Crystal, System, Functional, Remark, Result
m-HfO2, "complex formed by an oxygen interstitial and an oxygen interstitial, charge -2, atom: Hf with 9 O at 2.06 to 2.74 Å, 2.1 Å from the defect", HSE06 ΔSCF on r2SCAN geometries, "such values missed their lab check, which had only other elements; the frozen core may make Hf's shifts 10 to 20% too large", core-level Hf 4f binding-energy shift (relative to the perfect crystal) -0.67 eV
"monoclinic HfO2(010) slab contacted on both sides by TiN(001), with a surplus of 3.7 O atoms nm⁻²", Hf atom (bonded to 5 O at 1.97 to 2.29 Å and 1 F at 2.10 Å; bonded to the added F; 3.0 Å into the monoclinic HfO2(010) from the electrode's outer plane) at interstitial F (2.6 Å into the monoclinic HfO2(010) from the electrode's outer plane) in a stack, r2SCAN ΔSCF, atoms' shifts narrowly missed their lab check; one small model of the interface; includes a wider rearrangement of the stack; the frozen core made Hf's shifts 21% too large in test molecules, core-level Hf 4f binding-energy shift (relative to the same atom without the defect) -0.21 eV